Calculated properties

Task: estimate the HSE result for PbMg7Zn56O64 [Cm].
Answer: theoretical band gap including spin-orbit coupling 1.83 eV

Q: What does r²SCAN give for a Ba24 O36 Re1 Zr5(10-10) slab [#147]?
A: The specific surface energy is 0.82 J/m².

Q: What does r²SCAN give for Fe5 Ga3 [#65]?
A: The bulk elastic modulus is 145 GPa.

Task: estimate the r²SCAN result for Fe1 N1 Zr3 [#63].
Answer: density 6.96 g cm⁻³, E<sub>compound</sub> − E<sub>competing</sub> phases 48 meV atom⁻¹, atomization energy per atom 6.14 eV per atom and density of states at the Fermi level 0.69 per eV per atom